Calculated properties

Task: estimate the r2SCAN+rVV10 result for the band of the umbrella of CH3 bonded to Si (mixed with the twist of CH2 bonded to C and N; 3 modes per cell) at the reacting site after the step O-H* + SiMe3(NC4H8) → O-SiMe2(NC4H8)* + CH4 on amorphous SiO2 surface model (OH coverage = 4.1 nm⁻²) (1.5 nm² surface cell) (remark: one small patch, and a learned potential made the glass; the product may have lower forms).
Answer: share of the named motion in the band 65 %

Task: estimate the r2SCAN+rVV10 result for the band of the bend of CH bonded to two C and Ir (mixed with the C-C stretch of CH bonded to two C and Ir; the 5th highest in wavenumber of 6 such; 4 modes per cell) at the reacting site after the step RuCp2 → Ru(C5H5)* + C5H5* on Ir(111) with a (2×2) O adlayer at quarter-monolayer coverage in fcc hollows (1.0 nm² surface cell) (remark: the product may have lower forms).
Answer: share of the named motion in the band 71 %

Task: estimate the r2SCAN+rVV10 result for the band of the rock of CH3 bonded to Si (mixed with the antisymmetric Si-C stretch of CH3 bonded to Si; the 3rd highest in wavenumber of 3 such; one mode per cell) at the reacting site after the step N-H* + SiMe3Cl → N-SiMe2Cl* + CH4 on β-Si3N4(0001) with 6.0 NH2 and 6.0 NH per nm² (1.5 nm² cell) (remark: the product may have lower forms).
Answer: share of the named motion in the band 49 %

Q: What does r2SCAN+rVV10 give for the band of the skeletal bend at CH bonded to two C and Ru (mixed with the antisymmetric Ru-C stretch of CH bonded to two C and Ru; 2 modes per cell) at the reacting site after the step O-H* + RuCp2 → O-Ru(C5H5)* + CpH on hydroxylated (-111) surface of monoclinic HfO2 with 2.3 terminal OH/nm² and 2.3 bridging OH/nm² (1.3 nm² surface cell) (remark: the product may have lower forms)?
A: The share of the named motion in the band is 56 %.

Task: estimate the r2SCAN+rVV10 result for the band of the bend of OH bonded to two Al (mixed with the bend of OH bonded to two Al and Ti; the 3rd highest in wavenumber of 3 such; 2 modes per cell) at the reacting site after the step O-SiMe3* + TiCl4 → O-TiCl3* + SiMe3Cl (earlier: SiMe3(NMe2) binds at O-H and loses NMe2 as HNMe2) on hydroxylated (0001) surface of α-Al2O3 at a bridging OH coverage of 15.3 nm⁻² (1.4 nm² surface cell) (remark: the product may have lower forms; less sure, as it couples to atoms that were held).
Answer: share of the named motion in the band 65 %